Q: What does transition-state theory on HSE06-D3(BJ)//r2SCAN+rVV10 give for the reaction O-[C3H9Si]* + AlMe2(OiPr) → O-AlMe(OiPr)* + [C3H9Si]Me (AlMe2(OiPr) = isopropoxodimethylaluminium) at a full inhibitor layer of (dimethylamino)trimethylsilane (bound by SiMe3(NMe2) + H* → SiC3H9* + C2H7N; 2.8 per nm²) on amorphous SiO$_2$ with 4.1 OH/nm² (1.45 nm² cell, gas at 10 Pa) (remark: not checked against measurements; one patch of a glass that a learned potential made; the slab has a lower form; with estimated vibrations)?
A: The decadic logarithm of the rate coefficient in s⁻¹ for reaction out of the adsorbed state at 250 °C is -7.4.

Q: What does transition-state theory on HSE06-D3(BJ)//r2SCAN+rVV10 give for the reaction Ru(tmm)(CO)2* + H2 → Ru(tmm)(CO)(H2)* + CO on amorphous Si3N4 with 4.3 NH2 and 4.3 NH per nm², carrying the product of Ru(tmm)(CO)3 → Ru(tmm)(CO)2* + CO (1.16 nm² cell, gas at 10 Pa) (remark: not checked against measurements; a lower path may exist; its edge-sharing tetrahedra may be unusually reactive; one patch of a glass that a learned potential made; the slab has a lower form; with estimated vibrations)?
A: The decadic logarithm of the rate coefficient in s⁻¹ for reaction out of the adsorbed state at 250 °C is -6.3.